Calculated properties

In₃As₂Sb (Cmc2₁, #36), point defect Pb_In (site 3 of 3), 4.17% Pb | r2SCAN (remark: doubtful: the k-mesh, or the interpolation on it, may be too coarse) | mean distance between the dopant and its 4 nearest neighbours 2.847 Å